Crystal & Symmetry & Case & Theory & Remark & Result \\
\hline
monoclinic HfO2 & P21/c & Ti on Hf's site next to interstitial N, charge +2, spin 1/2, about C1 symmetry, nucleus: Hf with 7 O at 2.03 to 2.43 Å, 3.23 Å from the atom with the most spin & HSE06 & the isotropic part lacks core polarization & smallest-magnitude principal value of the ¹⁷⁷Hf hyperfine tensor 11.4 MHz; intermediate-magnitude principal value of the ¹⁷⁷Hf hyperfine tensor 11.6 MHz; largest-magnitude principal value of the ¹⁷⁷Hf hyperfine tensor 15.4 MHz \\
GaN(10-10), with one NH2 on each top Ga and one H on each top N & - & band of the N-H stretch of hydrogen-bonded NH bonded to Ga and Hf (one mode per cell) at the reacting site after the step N-H* + HfCl4 → N-HfCl3* + HCl, 1.0 nm² cell & r2SCAN+rVV10 & the product may have lower forms; rough for a hydrogen-bonded group & anharmonic wavenumber estimated from a Morse potential 3050 cm^-1 \\
amorphous InGaZnO$_{4}$ with 6.9 OH groups/nm² & - & N atom (bonded to 2 C and Ta; one of 2 alike) of intact adsorbed Ta(NMe2)5, coverage 0.86 per nm² & PBEsol ΔSCF on r2SCAN+rVV10 geometries & not checked against measurements; one small patch, and a learned potential made the glass; the surface is metastable, as it has a lower form; at best metastable, as a reacted form is lower & nitrogen 1s core-level binding-energy shift relative to N bonded to 2 C and Ta in gaseous Ta[N(CH3)2]5, mean of 5 atoms of this kind -0.86 eV \\
α-cristobalite SiO2(101) with 4.9 single silanols per nm² & - & band of the torsion of OH bonded to Hf (one mode per cell) at the reacting site after the step Hf-O-H* + Hf(NMe2)4 → Hf-O-Hf(NMe2)3* + HNMe2 (earlier: HfCl4 binds at O-H and loses Cl as HCl, then H2O replaces the grafted group's Cl with OH, releasing HCl (three times)), 1.6 nm² cell & r2SCAN+rVV10 & such values missed their lab check in r2SCAN+rVV10; the product may have lower forms; less sure, as it couples to atoms that were held & harmonic frequency 317 cm^-1; harmonic frequency ω of the deuterated analog (D for H) 269 cm^-1 \\
an intermediate of the gas-phase reaction CoCp(CO)2 + Si(OCH3)(OSiH3)3 → Co(CH3O)(CO)2 + Si(OSiH3)3(cyclo[CHCHCHCHCH]) & - & singlet, with both the old and the new bonds; second reactant: a molecular model of a methoxy group; surface modeled: silica & PW6B95-D3(BJ)//ωB97X-D3(BJ) & not checked against measurements & enthalpy at 298 K with respect to the infinitely separated reactants 185.9 kJ mol⁻¹ \\
4H-SiC & P63mc & As on Si's site next to a vacancy of Si, on the hexagonal site of Si and the quasi-cubic site of Si, net spin 1 μB at charge -2 and 0 μB at charge -3, in a metastable form at charge -2 & r2SCAN + one-dimensional multiphonon theory with HSE06 coupling & such values missed their lab check badly, and real capture can be far faster & direct multiphonon electron capture cross-section at 300 K, charge state -2 1.6e-20 cm² \\
gas-phase reaction HfCp2Cl2 + Si(NH2)4 → Hf(NH2)CpCl2 + Si(NH2)3(cyclo[CHCHCHCHCH]) & - & second reactant: a molecular model of an amino group; surface modeled: silicon nitride & PW6B95-D3(BJ)//ωB97X-D3(BJ) & not checked against measurements & Δ$_{r}$H(298 K) 130.4 kJ mol⁻¹ \\
bare Cu(110) & - & ordered monolayer of the phosphonic acid C8H19O3P (R-PO(OH)2 → RPO3H* + ½ H2, R = octyl), 4.46 molecules per nm², 2 per cell & r2SCAN+rVV10 on rev-vdW-DF2 geometries & not checked against measurements; a thicker slab binds a little more weakly & reaction energy per molecule relative to the uncoated surface and gas-phase molecules (negative = favorable) -2.98 eV \\
single Co adatom on the Mo(110) surface whose outermost layer is one-quarter Ti & - & - & r2SCAN+rVV10 & functionals disagree on its spin; the added element's arrangement is assumed & nearest Mo neighbor distance at the minimum-energy binding site 2.42 Å; elevation above the unadsorbed surface's outermost atom at the energetically lowest site 1.72 Å; net Bader charge at the lowest-energy adsorption site -0.34 e; magnitude of the Hirshfeld atomic spin population N↑ − N↓ of the adatom at the minimum-energy site 1.98 μB \\
tin-doped ZrO$_{2}$ in the polar Pca2_1 phase, Sn on 6.25% of cation sites & - & (111) film at -2% biaxial strain, one quasi-random Zr30Sn2O64 cell, uniform polarization reversal with oxygen crossing the cation planes, through Pbcm & GGA-PBEsol & the same calculation in r2SCAN+rVV10 missed its lab check; real films switch at far lower fields & intrinsic E$_{c}$ from the steepest slope of the path (forward) 13.0 MV/cm; intrinsic E$_{c}$ from the steepest slope of the path (backward) 13.1 MV/cm \\
baddeleyite (zirconia) & - & technetium dopant on a zirconium site, charge -1, spin 1, about C1 symmetry, nucleus: Zr with 7 O at 2.06 to 2.28 Å, 3.34 Å from the atom with the most spin & DD-PBE0 on HSE06 geometries & - & Voronoi atomic spin population ρ 0.005 electrons \\
clean (100) face of germanium with p(2×2)-ordered buckled dimers & - & band of the rock of CH3 bonded to Si (mixed with the antisymmetric Si-C stretch of CH3 bonded to Si; the 3rd highest in wavenumber of 3 such; 2 modes per cell) at the reacting site after the step SiMe3(NMe2) → SiMe3* + NMe2*, 1.3 nm² cell & r2SCAN+rVV10 & the product may have lower forms & intensity-weighted average harmonic wavenumber 688 cm^-1; harmonic frequency ω of the deuterated analog (D for H) 527 cm^-1 \\
indium gallium oxide (amorphous, 1 In per 5 Ga) & - & O atom (bonded to 1 In and 2 Ga; 2.44 Å from the defect) at interstitial H (charge -1; as H on metal; nearest metals Ga at 1.7 Å, Ga at 1.8 Å, Ga at 2.7 Å, Ga at 3.2 Å and Ga at 3.2 Å) & LAK on r2SCAN geometries & such values missed their lab check; a learned potential made the glass; usually not the lowest form at this charge & ¹⁷O C_Q 5.28 MHz \\
bare Ni(111) & - & surface Ni atom (bonded to 9 Ni, and to Cl of the adsorbate; level with the adsorbate-free surface's top heavy atom; one of 7 alike) beside the adsorbed product of the step MoCl5 → MoCl4* + Cl*, coverage 1.20 per nm² & r2SCAN ΔSCF on r2SCAN+rVV10 geometries & its lab check passed, but had no case like this; the product may have lower forms; about the mean of a spin-split line & E$_{B}$(Ni 2p3/2) − E$_{B}$(substrate Ni 2p3/2) -0.39 eV; Ni 2p3/2 core-level shift excluding final-state screening, relative to the same line of the substrate -0.31 eV; final-state contribution to the Ni 2p3/2 core-level shift relative to the substrate peak -0.08 eV \\
ZB indium arsenide & - & manganese dopant on an indium site, charge -1, 5 unpaired electrons, no free-carrier scattering, 1e20 defects/cm³, 300 K, relaxation-time approximation & PBEsol (partly with r2SCAN force constants) + T-matrix and Boltzmann transport & the same calculation in r2SCAN missed its lab check on dopants that give free carriers; the defect's scattering is probably a little low; leaves out scattering by the defect's spin or reorientation; the change in the bonds probably reaches beyond the atoms calculated; the host's gap nearly or wholly closes in this functional & frequency at which the cumulative κ$_{L}$ reaches 50% of its total 0.93 THz; phonon mean free path Λ corresponding to a normalized cumulative thermal conductivity of 50% 310 nm \\
layer of atomic F on the Mo/Si-terminated tetragonal MoSi2(110) surface & - & 9.3 F atoms/nm² & BEEF-vdW on rescaled rev-vdW-DF2 geometries & the same calculation in rev-vdW-DF2 missed its lab check on pure metals; metastable, as a structure with a displaced host atom lies lower & E$_{ads}$ per F atom vs. gas-phase HF − ½ H$_{2}$, negative when exothermic -0.76 eV \\
shorted capacitor of monoclinic (P21/c) ZrO2 (001) between RuAl(110) electrodes & - & 8 cation planes thick, clamped to the polar phase's lattice, twofold axis a along the polar phase's long axis, CsCl-type RuAl strained to fit the film, abrupt single-domain model, at the wider of its two interfaces & r2SCAN+rVV10 & not checked against measurements & areal density of O(film)–Al(electrode) contacts 5.0 per nm²; smallest interatomic separation between film-side O and electrode-side Al 1.81 Å; average contact length d$_{avg}$ from oxygen in the film to aluminum in the electrode 1.86 Å; areal density of O(film)–Ru(electrode) contacts 7.5 per nm²; smallest interatomic separation between film-side O and electrode-side Ru 2.17 Å; average contact length d$_{avg}$ from oxygen in the film to ruthenium in the electrode 2.24 Å \\
Ge dangling bond (backed by three O) with Al in place of the Ge near the interface of GeO2 on Ge(001) & - & 3.6 Å into the amorphous GeO2 from interface 2 & HISS & one site in one model; shallow levels aren't counted; includes a wider rearrangement of the stack & stable defect charge state q from VBM to CBM of Ge 0.00 e \\
beta-Si3N4 & P63/m & Re on Si's site, charge +1, spin 1, about Cs symmetry, nucleus: N with 2 Si at 1.73 to 1.74 Å and 1 Re at 1.90 Å, 1.9 Å from the atom with the most spin, mean of 2 alike & r2SCAN on HSE06 geometries & in a test radical the isotropic part was over 25% off the all-electron value & isotropic part of the nitrogen-14 hyperfine tensor 2.00 MHz; ¹⁴N dipolar HFCC A$_{dip}$ (A∥ = A$_{iso}$ + 2A_dip) 2.98 MHz \\
AlH(2,4-pentanedionate) on RuAl(110) with Al/Ru termination & - & acac: acetylacetonate & optB88-vdW//rev-vdW-DF2 & the same calculation in rev-vdW-DF2 missed its lab check & E$_{form}$ using solid Al and CH$_{4}$, H$_{2}$O and H$_{2}$ gases as references 0.93 eV \\
the aqueous cleavage of the Si-Si bond of SiF3-SiH(SiH3)2 (a cluster model of silicon) by water & - & 3 further explicit waters, in pure water, associative path & ωB97M-V/C-PCM//B3LYP-D4 & this method missed its lab check; the change with temperature is unreliable & log10 of the reaction rate per bond in 1/s from the Eyring equation for pure water at 80 °C -2.5; log10 of the reaction rate per bond in 1/s from the Eyring equation for pure water at 160 °C -1.2 \\
W on Mo's site in free-standing monolayer MoS2 (2H) under 2% biaxial compression & - & - & r2SCAN+rVV10 & - & equilibrium charge state at midgap 0.00 e \\
GaEt3 adsorbed on chlorinated rutile TiO2(110), with 2.6 terminal Cl and 2.6 bridging Cl per nm² & - & coverage 0.87 per nm², intact & r2SCAN+rVV10 & not checked against measurements; depends on the slab's thickness; at best metastable, as a reacted form is lower in r2SCAN+rVV10 & adsorption energy, negative when adsorption is favourable -1.28 eV \\
zinc-blende indium phosphide & - & carbon–carbon defect pair (C$_{P}$–C$_{P}$), charge +2 & r²SCAN & such values missed their lab check, which had only other elements; one k-point can split like atoms by about 0.3 eV & initial-state In 3d core-level binding energy shift relative to the pristine crystal for an atom 1.9 Å from the defect center 0.93 eV; initial-state contribution to the In 3d XPS binding-energy shift from the pristine crystal, averaged over 2 atoms 3.0 Å from the defect centre 1.09 eV; initial-state contribution to the P 2p XPS binding-energy shift from the pristine crystal, averaged over 2 atoms 3.5 Å from the defect centre 0.35 eV; initial-state contribution to the P 2p XPS binding-energy shift from the pristine crystal, averaged over 2 atoms 3.6 Å from the defect centre 0.73 eV; initial-state contribution to the In 3d XPS binding-energy shift from the pristine crystal, averaged over 2 atoms 3.9 Å from the defect centre 1.08 eV; initial-state In 3d core-level binding energy shift relative to the pristine crystal for an atom 4.0 Å from the defect center 0.71 eV \\
α-alumina & R$\bar{3}$c & ruthenium dopant on an aluminum site, charge 0, spin 1/2, about C3 symmetry, nucleus: O with 4 Al at 1.84 to 1.99 Å, 4.38 Å from the atom with the most spin, mean of 3 alike & r2SCAN on HSE06 geometries & - & nuclear quadrupole coupling constant of ¹⁷O 2.14 MHz; Voronoi atomic spin population ρ 0.002 electrons \\
amorphous In-Ga-Zn oxide (In:Ga:Zn = 3:2:1) & - & In atom (bonded to 6 O; 2.56 Å from the defect) at interstitial H (charge -1; as a hydroxyl; nearest metals In at 2.6 Å, Ga at 2.6 Å, In at 2.6 Å, In at 2.6 Å and Ga at 2.9 Å) & r²SCAN & not checked against measurements; a learned potential made the glass; it may ionize in a larger cell; metals trap two of the electrons, and in HSE06 such forms are almost never as stable as charge +1; without the cell's charged background, about 0.2 eV higher per unit of positive charge; with the core hole its sign may differ & initial-state ΔBE(In 1s) vs. the In mean in the defect-free film -0.25 eV; initial-state chemical shift of the In 1s XPS binding energy from the same atom's defect-free value 0.15 eV \\
indium zinc oxide (amorphous, 1 In per 2 Zn) & - & Zn atom (bonded to 4 O; 3.98 Å from the defect) at an O vacancy holding one H (charge +1; as H on metal; the missing O was bonded to 1 In and 3 Zn; nearest metals Zn at 1.9 Å, Zn at 1.9 Å, In at 2.4 Å, Zn at 2.8 Å and In at 3.0 Å) & LAK on r2SCAN geometries & such values missed their lab check; a learned potential made the glass; includes a lasting rearrangement of the glass & C_Q (e²qQ/h) of ⁶⁷Zn 38.5 MHz \\
2H-aluminum nitride & - & hafnium–beryllium defect pair (Hf$_{Al}$–Be$_{Al}$), in its lowest form at each charge & DD-r2SCAN & not checked against measurements & acceptor ionization energy (0/-) 5.90 eV; pressure coefficient of the (0/-1) transition level relative to the valence band maximum 12 meV/GPa; linear pressure coefficient of E$_{CBM}$ − ε(0/-1) 32 meV/GPa \\
solution-phase reaction SiH(CH$_{3}$)$_{3}$ + H$_{2}$O$_{2}$ → Si(OH)(CH$_{3}$)$_{3}$ + H$_{2}$O (solvent: water) & - & undissociated molecules at 1 mol/L in pure water, no explicit solvent & LC-ωPBE-D3(BJ)/SMD//B3LYP-D4 & checked against only a few measurements & reaction Gibbs energy Δ$_{r}$G at 25 °C -436.2 kJ mol⁻¹ \\
the reaction SiF3N(CH3)2* → N(CH3)2* + SiF3* on Si/Ti-terminated C54-TiSi2(131) (axes a < b < c) & - & - & r2SCAN+rVV10//rev-vdW-DF2 & the same calculation in rev-vdW-DF2 missed its lab check; DFT didn't follow the whole path & forward barrier E$_{a}$,fwd, referenced to the adsorbed reactant 0.28 eV; TS energy vs. gas-phase reactant -0.94 eV \\
Si-O bond breaking by F⁻(aq) in SiO$_{2}$ modeled as a SiF$_{3}$-OSiH$_{3}$ cluster & - & 2 further explicit waters, etchant at 1 mol/L, associative path & r2SCAN-D4/SMD//B3LYP-D4 & this method missed its lab check & activation free energy at 25 °C (largest rise from the reactants or any earlier minimum) 36.9 kJ mol⁻¹; log10 of the Eyring rate constant per bond (s⁻¹) at 25 °C and 1 M etchant 6.3 \\
MgO$_{2}$Zn & Pmc2$_{1}$ & nickel interstitial, an ordered alloy & r2SCAN with HSE06 band edges & a lower state may be missing; a further charge may be stable & most positive stable charge 2 e; lowest stable net charge 0.00 e \\